* (111) facet of In₂O₃ in the bixbyite structure, hydroxylated to 3.4 bridging OH per nm², N atom (in H3N2; bonded to 2 H and N, and to In of the surface) of the adsorbed product of the step OH* + N2H4 → NHNH2* + H2O, coverage 0.56 × 10¹⁴ cm⁻²: r²SCAN on r²SCAN+rVV10 geometries (remark: the product may have lower forms) Bader effective charge of nitrogen in the ground state -0.82 e, Q_Bader of N (final state, incl. core-hole charge) -0.96 e, Bader electrons gained by the adsorbate upon core-hole creation (overestimates the charge transfer) 0.31
* bare TiN(100), N atom (in H3N2; bonded to 2 H and N, and to Ti of the surface) of the adsorbed product of the step N2H4 → NHNH2* + H* (N2H4 dissociates at a bond to H), coverage 0.86 per nm²: r²SCAN on r²SCAN+rVV10 geometries (remark: the program warned about the relaxation's electronic state; the product may have lower forms) Bader effective charge of nitrogen in the ground state -0.87 e, Q_Bader of N (final state, incl. core-hole charge) -1.02 e, Bader electrons gained by the adsorbate upon core-hole creation (overestimates the charge transfer) 0.55
* H/Ge(100)-(2×1) (1 ML, one H per dimer atom), N atom (in C6H14N; bonded to 2 C, and to Ge of the surface) of the adsorbed product of the step Ge-H* + SiH3(NiPr2) → Ge-NiPr2* + SiH4, coverage 0.78 × 10¹⁴ cm⁻²: r²SCAN on r²SCAN+rVV10 geometries (remark: the product may have lower forms) Bader effective charge of nitrogen in the ground state -1.28 e, Q_Bader of N (final state, incl. core-hole charge) -1.20 e, Bader electrons gained by the adsorbate upon core-hole creation (overestimates the charge transfer) 0.38
* gallium(III) nitride, Cd substituting for Ga paired with Be at an interstitial site, q = +1: r²SCAN Bader effective charge of an individual N atom at a distance of 0.4 Å from the defect center -1.84 e, average Bader charge of 2 Ga atoms 2.0 Å from the defect center 1.59 e, Bader effective charge of an individual Ga atom at a distance of 2.2 Å from the defect center 1.61 e, average Bader charge of 2 N atoms 3.0 Å from the defect center -1.84 e, Bader effective charge of an individual N atom at a distance of 3.2 Å from the defect center -1.58 e, Bader effective charge of an individual N atom at a distance of 3.3 Å from the defect center -1.61 e